Calculated properties

fluorinated monoclinic HfO2(-111) surface at a F coverage of 18.3 nm⁻², ligand transfer F* + GaCl3 → Cl* + GaFCl2, which hands Cl to a top Hf atom (originally bonded to 5 F and 3 O), 1.31 nm² cell; transition-state theory on ωB97M-V//r2SCAN+rVV10 (remark: r2SCAN+rVV10 missed its lab check on barriers; a higher saddle may lie on the way; other bonds change too; the products lie above the transition state; the starting site has a lower form; the surface is metastable, as it has a lower form); lg(r/s⁻¹) per free surface site at 150 °C, starting from the gas at a pressure of 1 Torr: 3.2; lg(r/s⁻¹) per free surface site at 250 °C, starting from the gas at a pressure of 1 Torr: 2.7; lg(r/s⁻¹) per free surface site at 350 °C, starting from the gas at a pressure of 1 Torr: 2.4; log10 of the first-order rate constant in s⁻¹ for reaction of the adsorbed reactant at 150 °C: 3.8; log10 of the first-order rate constant in s⁻¹ for reaction of the adsorbed reactant at 250 °C: 5.5; log10 of the first-order rate constant in s⁻¹ for reaction of the adsorbed reactant at 350 °C: 6.6
α-cristobalite SiO2(101) with 4.9 F per nm², etch step (*O)2SiF2 + HF(g) → (*O)SiF3 + *OH (HF breaking the Si-O back bond; once the site has reacted with 1 HF), 1.63 nm² cell; transition-state theory on r2SCAN+rVV10 (remark: this method missed its lab check on barriers); log10 of the rate of passage through the TS in s⁻¹ per free site from the gas-phase reactant at 1 Torr and 25 °C: -10.9; log10 of the rate of passage through the TS in s⁻¹ per free site from the gas-phase reactant at 1 Torr and 250 °C: -5.3; log10 of the rate of passage through the TS in s⁻¹ per free site from the gas-phase reactant at 1 Torr and 600 °C: -2.2; base-10 logarithm of the first-order rate constant in s⁻¹ for reaction of the adsorbed reactant at 25 °C: -5.6; base-10 logarithm of the first-order rate constant in s⁻¹ for reaction of the adsorbed reactant at 250 °C: 1.6
otherwise hydrogen-covered silicon (001)-(2×1) surface, reaction SiH2Cl2(g) → SiH2Cl* + Cl* (dissociative adsorption) at the two atoms of one dimer (bare Si and bare Si), 2.36 nm² cell; transition-state theory on HSE06-D3(BJ)//r2SCAN+rVV10 with a ωB97M-V cluster correction (remark: r2SCAN+rVV10 missed its lab check on barriers); log rate (base 10, s⁻¹ per free site) with the gas at 1 Torr as the initial state, at 400 °C: 3.8; log rate (base 10, s⁻¹ per free site) with the gas at 1 Torr as the initial state, at 600 °C: 3.3; log rate (base 10, s⁻¹ per free site) with the gas at 1 Torr as the initial state, at 800 °C: 3.0; log rate (base 10, s⁻¹ per free site) with the gas at 1 Torr as the initial state, at 1000 °C: 2.8; log₁₀ of the first-order rate constant for reaction from the adsorbed state, in s⁻¹, at 400 °C: 11.1; log₁₀ of the first-order rate constant for reaction from the adsorbed state, in s⁻¹, at 600 °C: 11.3
α-Al2O3(0001), hydroxylated, 15.3 bridging OH groups/nm², reaction O-MoCl4* + H2O → O-MoCl3(OH)* + HCl (co-reactant's ligand exchange; following O-H* + MoCl5 → O-MoCl4* + HCl; the grafted Mo is bonded to one O of the surface), 1.37 nm² cell; transition-state theory on RPBE//r2SCAN+rVV10 (remark: r2SCAN+rVV10 missed its lab check on barriers; the products lie above the transition state); log rate (base 10, s⁻¹ per free site) with the gas at 1 Torr as the initial state, at 100 °C: -3.3; log rate (base 10, s⁻¹ per free site) with the gas at 1 Torr as the initial state, at 200 °C: -2.2; log rate (base 10, s⁻¹ per free site) with the gas at 1 Torr as the initial state, at 300 °C: -1.5; log rate (base 10, s⁻¹ per free site) with the gas at 1 Torr as the initial state, at 400 °C: -1.0; log₁₀ of the first-order rate constant for reaction from the adsorbed state, in s⁻¹, at 100 °C: 4.1; log₁₀ of the first-order rate constant for reaction from the adsorbed state, in s⁻¹, at 200 °C: 5.8
Si0.5Ge0.5(100)-(2×1), with one H on each dimer atom, etch step (*Ge)(*GeH)(*Si)SiH + HCl(g) → (*Ge)(*GeH)(*Si)SiCl + H2(g) (HCl replacing H), at a site where one Si atom starts bonded to H at 1.49, Si at 2.36, Ge at 2.40, Ge at 2.45 Å, 1.22 nm² cell; transition-state theory on ωB97M-V//r2SCAN+rVV10 with a CCSD(T) cluster correction (remark: r2SCAN+rVV10 missed its lab check on barriers; one random arrangement of the alloy); lg(r/s⁻¹) per free surface site at 25 °C, starting from the gas at a pressure of 1 Torr: -18.5; lg(r/s⁻¹) per free surface site at 250 °C, starting from the gas at a pressure of 1 Torr: -9.1; lg(r/s⁻¹) per free surface site at 600 °C, starting from the gas at a pressure of 1 Torr: -3.9; log10 of the first-order rate constant in s⁻¹ for reaction of the adsorbed reactant at 25 °C: -12.0; log10 of the first-order rate constant in s⁻¹ for reaction of the adsorbed reactant at 250 °C: -1.5
LaF3(0001), ligand transfer F* + SiHCl(CH3)2 → Cl* + SiHF(CH3)2, which hands Cl to a top La atom (originally bonded to 9 F), 1.33 nm² cell; transition-state theory on RPBE//r2SCAN+rVV10 (remark: r2SCAN+rVV10 missed its lab check on barriers); lg(r/s⁻¹) per free surface site at 150 °C, starting from the gas at a pressure of 1 Torr: -14.9; lg(r/s⁻¹) per free surface site at 250 °C, starting from the gas at a pressure of 1 Torr: -12.1; lg(r/s⁻¹) per free surface site at 350 °C, starting from the gas at a pressure of 1 Torr: -10.1
otherwise chlorine-covered germanium (001)-(2×1) surface, reaction Si3H8(g) → Si2H5* + SiH3* (dissociative adsorption) at the two atoms of one dimer (bare Ge and bare Ge), 2.56 nm² cell; transition-state theory on RPBE//r2SCAN+rVV10 (remark: r2SCAN+rVV10 missed its lab check on barriers; one fragment hasn't reached its own site); log rate (base 10, s⁻¹ per free site) with the gas at 1 Torr as the initial state, at 300 °C: -9.4; log rate (base 10, s⁻¹ per free site) with the gas at 1 Torr as the initial state, at 400 °C: -8.1; log rate (base 10, s⁻¹ per free site) with the gas at 1 Torr as the initial state, at 500 °C: -7.1
bare 4H-SiC(11-20), etch step CH3F(g) → CH3 (on 1 Si) + F (on 1 Si) (CH3F breaking its C-F bond), 1.07 nm² cell; transition-state theory on rev-vdW-DF2//r2SCAN+rVV10 (remark: not checked against measurements; a lower path may exist; a spin crossing wasn't calculated); lg(r/s⁻¹) per free surface site at 25 °C, starting from the gas at a pressure of 1 Torr: 4.7; lg(r/s⁻¹) per free surface site at 250 °C, starting from the gas at a pressure of 1 Torr: 3.9; lg(r/s⁻¹) per free surface site at 600 °C, starting from the gas at a pressure of 1 Torr: 3.7; log10 of the first-order rate constant in s⁻¹ for reaction of the adsorbed reactant at 25 °C: 5.6; log10 of the first-order rate constant in s⁻¹ for reaction of the adsorbed reactant at 250 °C: 9.1; log10 of the first-order rate constant in s⁻¹ for reaction of the adsorbed reactant at 600 °C: 11.0
bare GaP(001)(2×4) mixed-dimer surface, reaction AsH3(g) → AsH2* + H* (dissociative adsorption; AsH2 goes to the Ga atom and H to the P atom) at the two atoms of one dimer (bare Ga and bare P), 2.36 nm² cell; transition-state theory on HSE06-D3(BJ)//r2SCAN+rVV10 (remark: r2SCAN+rVV10 missed its lab check on barriers); log rate (base 10, s⁻¹ per free site) with the gas at 1 Torr as the initial state, at 400 °C: 1.2; log rate (base 10, s⁻¹ per free site) with the gas at 1 Torr as the initial state, at 550 °C: 1.6; log rate (base 10, s⁻¹ per free site) with the gas at 1 Torr as the initial state, at 700 °C: 1.8; log₁₀ of the first-order rate constant for reaction from the adsorbed state, in s⁻¹, at 400 °C: 6.8; log₁₀ of the first-order rate constant for reaction from the adsorbed state, in s⁻¹, at 550 °C: 7.9; log₁₀ of the first-order rate constant for reaction from the adsorbed state, in s⁻¹, at 700 °C: 8.6
β-Si3N4(0001) with 6.0 NH2 and 6.0 NH per nm², reaction N-Si(SiCl3)Cl2* + H → N-Si(SiCl3)Cl* + HCl (ligand's removal by a hydrogen atom; following N-H* + Si2Cl6 → N-Si(SiCl3)Cl2* + HCl; the grafted Si is bonded to one NH of the surface; SiCl3 = trichlorosilyl), 1.50 nm² cell; transition-state theory on r2SCAN+rVV10 (remark: not checked against measurements); log rate (base 10, s⁻¹ per free site) with the gas at 1 Torr as the initial state, at 100 °C: -0.7; log rate (base 10, s⁻¹ per free site) with the gas at 1 Torr as the initial state, at 200 °C: 0.6; log rate (base 10, s⁻¹ per free site) with the gas at 1 Torr as the initial state, at 300 °C: 1.4; log rate (base 10, s⁻¹ per free site) with the gas at 1 Torr as the initial state, at 400 °C: 2.0
bare Si0.75Ge0.25(001)-2×1 surface, reaction SiH4(g) → SiH3* + H* (dissociative adsorption) at the two atoms of one dimer (bare Si and bare Si), 2.41 nm² cell; transition-state theory on HSE06-D3(BJ)//r2SCAN+rVV10 (remark: r2SCAN+rVV10 missed its lab check on barriers; one random arrangement of the alloy); log rate (base 10, s⁻¹ per free site) with the gas at 1 Torr as the initial state, at 400 °C: 3.8; log rate (base 10, s⁻¹ per free site) with the gas at 1 Torr as the initial state, at 600 °C: 3.6; log rate (base 10, s⁻¹ per free site) with the gas at 1 Torr as the initial state, at 800 °C: 3.6; log rate (base 10, s⁻¹ per free site) with the gas at 1 Torr as the initial state, at 1000 °C: 3.6; log₁₀ of the first-order rate constant for reaction from the adsorbed state, in s⁻¹, at 400 °C: 9.6; log₁₀ of the first-order rate constant for reaction from the adsorbed state, in s⁻¹, at 600 °C: 10.2